First-principles data

According to OFR2, cubic Rh3Ga(111) (space group Pm-3m, No. 221) (13.1 Å thick film) (remark: doubtful: it includes the strain energy of another functional's geometry) has a surface formation energy of 1.7 J/m^2. According to HSE06, tetragonal CuGeP2(110) (space group I-42d, No. 122) (3.7 Å thick film) (remark: doubtful: it includes the strain energy of another functional's geometry) has a surface formation energy of 0.7 J/m^2.